First-principles data

When LaRhGa4Ge2 (R-3m) is calculated with DFT (r2SCAN), the magnetic moment per atom is 0.00 μ_B/atom. We ran DFT (r2SCAN) on Sm2MgSe4 (Fd-3m) (remark: 4f moments left out) and found that its magnetic moment per atom is 0.00 μ_B/atom. When CaNi6Si4 (P-6m2) is calculated with DFT (r2SCAN), the magnetic moment per atom is 0.00 μ_B/atom. We ran r2SCAN+D4 on bismuth tellurobromide (No. 156) and found that its magnetic moment per atom is 0.00 μ_B/atom. We ran DFT (r2SCAN) on RhCu4 (I4/m) and found that its magnetic moment per atom is 0.00 μ_B/atom. We ran DFT (r2SCAN) on Y4Zn3Ga (No. 25) (remark: the magnetic order is undecided) and found that its magnetic moment per atom is 0.22 μ_B/atom. In the lab, Co0.5Ni0.5 (alloy, fcc, Fm-3m) shows a saturation moment per atom of 1.173 μB (298 K). We ran DFT (r2SCAN) on CoNi (No. 166) and found that its magnetic moment per atom is 1.27 μ_B/atom. We ran r2SCAN+U on CuMg14CdO16 (No. 47) and found that its magnetic moment per atom is 0.00 μ_B/atom. We ran DFT (r2SCAN) on ordered Hf0.25Zr0.75O2 (No. 1) and found that its magnetic moment per atom is 0.00 μ_B/atom. We ran r2SCAN+rVV10 on PbTe3 (P4/mmm) and found that its magnetic moment per atom is 0.00 μ_B/atom. We ran hybrid DFT (HSE06) on La3Cu3Sb4 (No. 220) and found that its magnetic moment per atom is 0.00 μ_B/atom. We ran DFT (r2SCAN) on MgNi4Al8 (No. 139) and found that its magnetic moment per atom is 0.00 μ_B/atom. When Sr2GeN2 (No. 64) is calculated with DFT (r2SCAN), the magnetic moment per atom is 0.00 μ_B/atom. When anorthite (CAS2) (No. 2) is calculated with r2SCAN+rVV10, the magnetic moment per atom is 0.00 μ_B/atom. When MgPd2In3 (No. 63) is calculated with DFT (r2SCAN), the magnetic moment per atom is 0.00 μ_B/atom. When SrMg2UN4 (No. 42) is calculated with DFT (r2SCAN), the magnetic moment per atom is 0.00 μ_B/atom. When Mg3Se2S (Cc) is calculated with DFT (r2SCAN), the magnetic moment per atom is 0.00 μ_B/atom. We ran DFT (r2SCAN) on NaYIrO4 (Amm2) (remark: the magnetic order is undecided) and found that its magnetic moment per atom is 0.03 μ_B/atom. We ran DFT (r2SCAN) on aluminium vanadate (No. 2) and found that its magnetic moment per atom is 0.00 μ_B/atom. When InSbSe (P-3m1) is calculated with r2SCAN+rVV10, the magnetic moment per atom is 0.00 μ_B/atom. When gold(I,III) chloride (No. 2) is calculated with r2SCAN+rVV10, the magnetic moment per atom is 0.00 μ_B/atom. We ran DFT (r2SCAN) on Ta2V2AuC3 (No. 194) (remark: the magnetic order is undecided) and found that its magnetic moment per atom is 0.00 μ_B/atom. We ran DFT (r2SCAN) on TaMoB2 (No. 38) and found that its magnetic moment per atom is 0.00 μ_B/atom. When Ti3Si2 (No. 127) is calculated with DFT (r2SCAN), the magnetic moment per atom is 0.00 μ_B/atom.